| formula | space group | method | result | measured |
|---|---|---|---|---|
| Ga5In5CoLa2 | I-4m2, no. 119 | GGA-PBE | density ρ 6.756 g/cm³; average nearest-neighbor distance ⟨dNN⟩ 2.778 Å; unit cell dimension a 4.541 Å; c-axis lattice parameter 30.02 Å; mean distance between the cobalt site and the 8 closest atoms 2.592 Å | - |
| TiZrSr2O6 | Pmm2, no. 25 | GGA-PBE | density ρ 4.999 g/cm³; average nearest-neighbor distance ⟨dNN⟩ 2.094 Å; unit cell dimension a 4.060 Å; lattice parameter b 8.034 Å; c-axis lattice parameter 4.179 Å; mean distance between the strontium site and the 4 closest atoms 2.686 Å | - |
| NbC | F-43m | GGA-PBEsol | density ρ 6.329 g/cm³; average nearest-neighbor distance ⟨dNN⟩ 2.075 Å; unit cell dimension a 4.793 Å; mean distance between the niobium site and the 4 closest atoms 2.075 Å | NbC (face-centred cubic, Fm-3m): density 7.82 g/cm³ |
| Mg4VNbSc2Sb4 | C222, no. 21 | GGA-PBEsol | density ρ 5.405 g/cm³; average nearest-neighbor distance ⟨dNN⟩ 2.898 Å; unit cell dimension a 9.357 Å; lattice parameter b 9.791 Å; c-axis lattice parameter 5.487 Å; average first-shell bond length around the Mg site 3.190 Å | - |